Y$_{2}$(CN$_{2}$)$_{3}$ (yttrium carbodiimide) (No. 167) by r²SCAN (on a learned potential's structures, which DFT didn't relax again where its forces were small, with any size correction from that potential's own relaxations) → lowest energy barrier for long-range migration of interstitial Cu 0.774 eV
W2GaC (P63/mmc) by r2SCAN → G-modulus 99 GPa, Young's modulus 259 GPa
Pt7Au (Fm-3m), interstitial B by r2SCAN → single-atom boron binding energy in the host 0.78 eV, V(host + one B atom) − V(host) 9.2 Å^3, change in total cell magnetisation on addition of one boron atom 0.00 μB
Heusler InAg$_{2}$Pr, (110) facet by BEEF-vdW, on RPBE's structures → E$_{ads}$(O) from BEEF-vdW -0.87 eV